Simulation summary

According to HSE06-D3(BJ)//r2SCAN+rVV10 with a ωB97M-V cluster correction, the etch step (*O)2SiF2 + HCl(g) → (*O)SiClF2 + *OH (HCl breaking the Si-O back bond; once the site has reacted with 1 HF) on hydroxylated α-quartz SiO2(10-10) with 7.6 vicinal silanols nm⁻² (1.31 nm² cell) (remark: not checked against measurements) has an adsorption energy before reaction (negative if bound) of -0.36 eV and a reaction energy (from the separated reactants to the product) of 0.37 eV.